Computed values

r2SCAN on r2SCAN+rVV10 geometries predicts that one CO molecule in densified amorphous SiO2 (at one cell's bottleneck, in a ring of 7 Si and 7 O atoms, centred 1.92 Å from the nearest atom of the undisturbed glass, closest contact O to O 2.35 Å) (remark: not checked against measurements; the glass is a bond-switching model) has a barrier to permeation (highest point of the easiest path through the glass, relative to the free gas) of 2.64 eV and a barrier to diffusion (highest point of the easiest path through the glass, relative to the lowest site) of 2.12 eV.